Y₂MgSe₄ (yttrium magnesium selenide) (Pnma) by DFT-HSE06 => calculated band-gap energy 2.92 eV
intermetallic Y₃NiAl₃ (C2/m) by DFT-r2SCAN => calculated band-gap energy 0.00 eV
Sr₃CdIrO₆ (strontium cadmium iridium oxide) (R3̄c) by DFT-HSE06 => calculated band-gap energy 1.28 eV
CuC₁₀N₂H₈Cl₄ (P1̄) by DFT-HSE06 => calculated band-gap energy 3.47 eV